nitrided SiO2 on the polar faces of 4H-SiC, C atom (bonded to 4 Si at 1.74 to 1.85 Å; 2.2 Å from the defect's centre; 1.8 Å into the 4H-SiC from the interface at the Si face (0001) of 4H-SiC) at a C dangling bond (backed by three Si, a C adatom over a second-layer C) (charge 0; spin moment 1 μB; 0.4 Å into the amorphous SiO2 from the interface at the Si face (0001) of 4H-SiC) in a stack by PBEsol ΔSCF on HSE06 geometries (remark: atoms' shifts narrowly missed their lab check; one small model of the interface) => C 1s binding-energy shift excluding final-state screening, vs. the same atom with no defect 0.43 eV, C 1s chemical shift due to final-state effects, relative to the same atom in the defect-free system -0.13 eV
amorphous Si3N4 surface with 4.3 NH2 and 4.3 NH groups per nm², C atom (bonded to H, N and C; one of 2 alike) of intact adsorbed pyridine, at a coverage of 0.86/nm² by r2SCAN ΔSCF on r2SCAN+rVV10 geometries (remark: not checked against measurements; one small patch, and a learned potential made the glass; the surface is metastable, as it has a lower form) => initial-state part of the C 1s shift (relative to C bonded to H, N and C in gaseous pyridine) 0.24 eV
bare Co(0001), C atom (in CH3In; bonded to 3 H and In) of reacted InMe3 (split into CH3In (on Co) and 2 × CH3 (on Co)), coverage 1.19 per nm² by r2SCAN ΔSCF on r2SCAN+rVV10 geometries (remark: not checked against measurements; other products may be lower) => initial-state part of the C 1s shift (relative to C bonded to 3 H and In in gaseous InMe3, after adding the adsorbate-free surface's work function) 1.67 eV
clean monoclinic HfO2(-111) slab, C atom (in C5HF6O2; bonded to 3 F and C; C-F 1.32 to 1.38 Å, C-C 1.53 Å) of reacted hexafluoroacetylacetone (enol) (split into C5HF6O2 (on Hf) and H (on O)), at a coverage of 0.76/nm² by r2SCAN ΔSCF on r2SCAN+rVV10 geometries (remark: not checked against measurements; other products may be lower) => initial-state part of the C 1s shift (relative to C bonded to 3 F and C in gaseous Hhfac, 1.34, 1.34, 1.34 and 1.52 Å from its heavy neighbours) 0.38 eV
monoclinic ZrO2 (P21/c), C on O's site next to Mg on Zr's site, charge +2, on the O site with 3 Zr at 2.05 to 2.16 Å, atom: C with 2 O at 1.31 to 1.34 Å, 1 Mg at 2.35 Å and 2 Zr at 2.43 to 2.65 Å, part of the defect by r2SCAN ΔSCF (remark: such values missed their lab check) => C 1s initial-state CLS vs. C_i (q = +4) -3.21 eV
adsorbate-free Ru (0001) facet, C atom (bonded to 2 H and 2 C) of intact adsorbed (2,4-dimethylpentadienyl)(ethylcyclopentadienyl)ruthenium, at a coverage of 0.99/nm² by r2SCAN ΔSCF on r2SCAN+rVV10 geometries (remark: not checked against measurements; partly dissociated, with a bond stretched by over 18%) => initial-state part of the C 1s shift (relative to C bonded to 2 H and 2 C in gaseous Ru(EtCp)(dmpd), after adding the adsorbate-free surface's work function) 1.67 eV
clean (100)-oriented TiN surface, C atom (in C5H9O2; bonded to 4 C) of reacted tBuCOOH (split into C5H9O2 (on Ti) and H (on Ti)), at a coverage of 0.86/nm² by r2SCAN ΔSCF on r2SCAN+rVV10 geometries (remark: not checked against measurements; other products may be lower) => initial-state part of the C 1s shift (relative to C bonded to 4 C in gaseous tBuCOOH, after adding the adsorbate-free surface's work function) -0.93 eV
bare Si(100) p(2×2) surface with tilted dimers, C atom (in C5H7O; bonded to 3 H and C; one of 2 alike) of reacted acetylacetone (enol) (split into C5H7O (on Si) and OH (on Si)), at a coverage of 0.85/nm² by r2SCAN ΔSCF on r2SCAN+rVV10 geometries (remark: not checked against measurements; other products may be lower) => initial-state part of the C 1s shift (relative to C bonded to 3 H and C in gaseous Hacac, 1.49 Å from its heavy neighbour) 1.05 eV
NiSi(010) (clean surface, Pnma indexing, b = shortest axis), C atom (bonded to 3 H and C) of intact adsorbed Pt(MeCp)Me3, at a coverage of 0.89/nm² by r2SCAN ΔSCF on r2SCAN+rVV10 geometries (remark: not checked against measurements; the thin slab distorts; the surface is metastable, as it has a lower form; partly dissociated, with a bond stretched by over 18%; at best metastable, as a reacted form is lower) => initial-state part of the C 1s shift (relative to C bonded to 3 H and C in gaseous Pt(MeCp)Me3, after adding the adsorbate-free surface's work function) 0.56 eV
bare CoSi2(111) slab whose topmost trilayer is Si–Co–Si, C atom (bonded to 3 H and C; one of 2 alike) of intact adsorbed HNEt2, at a coverage of 0.91/nm² by r2SCAN ΔSCF on r2SCAN+rVV10 geometries (remark: not checked against measurements) => initial-state part of the C 1s shift (relative to C bonded to 3 H and C in gaseous HNEt2, after adding the adsorbate-free surface's work function) 1.80 eV
amorphous Al2O3 surface with OH at an areal density of 7.2 nm⁻², C atom (in C2F3O2; bonded to 2 O and C) of reacted CF3COOH (split into C2F3O2 (on Al) and H (on O)), at a coverage of 0.90/nm² by r2SCAN ΔSCF on r2SCAN+rVV10 geometries (remark: not checked against measurements; one small patch, and a learned potential made the glass; the surface is metastable, as it has a lower form; other products may be lower) => initial-state C 1s binding energy shift with respect to C bound to 2 O and another C in gaseous CF3COOH -0.39 eV
beta-gallium oxide (#12), V_{O}–C_{O} complex, charge 0, on the Ga site with 4 O at 1.84 to 1.87 Å, the O site with 3 Ga at 1.84 to 1.94 Å and the O site with 4 Ga at 1.87 to 2.07 Å, atom: C with 4 Ga at 1.92 to 1.96 Å, part of the defect by r2SCAN ΔSCF (remark: such values missed their lab check) => C 1s initial-state CLS vs. C_i (q = +4) -9.28 eV
adsorbate-free Mo (110) facet, C atom (bonded to 3 H and Si; one of 2 alike) of intact adsorbed SiMe2(NMe2)2, at a coverage of 0.89/nm² by r2SCAN ΔSCF on r2SCAN+rVV10 geometries (remark: not checked against measurements; at best metastable, as a reacted form is lower) => initial-state part of the C 1s shift (relative to C bonded to 3 H and Si in gaseous SiMe2(NMe2)2, after adding the adsorbate-free surface's work function) 2.11 eV
adsorbate-free Cu (111) facet, C atom (in C4H13AlN; bonded to 3 H and C) of reacted AlH3(NEtMe2) (split into C4H13AlN (on Cu) and H (on Cu)), at a coverage of 1.14/nm² by r2SCAN ΔSCF on r2SCAN+rVV10 geometries (remark: not checked against measurements; other products may be lower) => initial-state part of the C 1s shift (relative to C bonded to 3 H and C in gaseous AlH3(NEtMe2), after adding the adsorbate-free surface's work function) 1.13 eV
bare NiAl(110), C atom (bonded to 3 H and C; one of 3 alike) of intact adsorbed tBuNH2, coverage 1.08 per nm² by r2SCAN ΔSCF on r2SCAN+rVV10 geometries (remark: not checked against measurements) => initial-state part of the C 1s shift (relative to C bonded to 3 H and C in gaseous tBuNH2, after adding the adsorbate-free surface's work function) 1.41 eV
adsorbate-free W (110) facet, C atom (in C4H10AlO; bonded to 3 H and Al) of reacted AlMe2(OiPr) (split into C4H10AlO (on W) and CH3 (on W)), at a coverage of 0.88/nm² by r2SCAN ΔSCF on r2SCAN+rVV10 geometries (remark: not checked against measurements; other products may be lower) => initial-state part of the C 1s shift (relative to C bonded to 3 H and Al in gaseous AlMe2(OiPr), after adding the adsorbate-free surface's work function) 0.94 eV
clean (10-10)-oriented AlN surface, C atom (bonded to H and 2 C; C-C 1.38 to 1.39 Å; one of 2 alike) of intact adsorbed pyridine, at a coverage of 1.08/nm² by r2SCAN ΔSCF on r2SCAN+rVV10 geometries (remark: not checked against measurements) => initial-state part of the C 1s shift (relative to C bonded to H and 2 C in gaseous pyridine, 1.39 and 1.39 Å from its heavy neighbours) 1.50 eV
clean (110)-oriented RuAl surface, C atom (bonded to 2 H and 2 C; one of 2 alike) of intact adsorbed BuSH, at a coverage of 1.00/nm² by r2SCAN ΔSCF on r2SCAN+rVV10 geometries (remark: not checked against measurements; at best metastable, as a reacted form is lower) => initial-state part of the C 1s shift (relative to C bonded to 2 H and 2 C in gaseous BuSH, 1.52 and 1.53 Å from its heavy neighbours, after adding the adsorbate-free surface's work function) 1.14 eV
bare Si0.5Ge0.5(100) slab with surface dimers buckled in a p(2 × 2) pattern, C atom (bonded to 3 H and C) of intact adsorbed acetic acid, at a coverage of 0.82/nm² by r2SCAN ΔSCF on r2SCAN+rVV10 geometries (remark: not checked against measurements; one random arrangement of the alloy) => initial-state C 1s binding energy shift with respect to C bound to 3 H and another C in gaseous AcOH 1.50 eV
α-cristobalite SiO2(101) slab with single (Q3) silanols at a coverage of 4.9 nm⁻², C atom (in C3H8Si; bonded to 2 H and Si) of the adsorbed product of the step O-SiMe3* + H → O-SiMe2(CH2)* + H2 (earlier: SiMe3(NMe2) binds at O-H and loses NMe2 as HNMe2), at a coverage of 0.61/nm² by r2SCAN ΔSCF on r2SCAN+rVV10 geometries (remark: not checked against measurements; the product may have lower forms; about the mean of a spin-split line) => initial-state term of the carbon 1s core-level shift (CLS), taking carbon bonded to 3 H and Si in an isolated (CH₃)₃SiN(CH₃)₂ molecule as zero 1.31 eV